Ag2O3 (space group #43), substitutional Tm impurity at the Ag site / DD-RSH-CAM (remark: 4f levels left out) / transition level above valence band (+2/+1) 1.03 eV / transition level below conduction band (+2/+1) 0.91 eV / transition level above valence band (+1/0) 1.40 eV / transition level below conduction band (+1/0) 0.54 eV
AgHg2AlTe4 (space group No. 121), Hg_Ag center / HSE06 / transition level above valence band (+1/0) 0.97 eV / transition level below conduction band (+1/0) 0.00 eV
perovskite LaRhO3, H_i center / DD-RSH-CAM / transition level above valence band (+1/0) 1.96 eV / transition level below conduction band (+1/0) 0.64 eV
cubic In2O3, Ru_In center, site 8a at 0 0 0 / HSE06 / transition level above valence band (+2/+1) 1.23 eV / transition level below conduction band (+2/+1) 1.36 eV / transition level above valence band (+1/0) 2.31 eV / transition level below conduction band (+1/0) 0.28 eV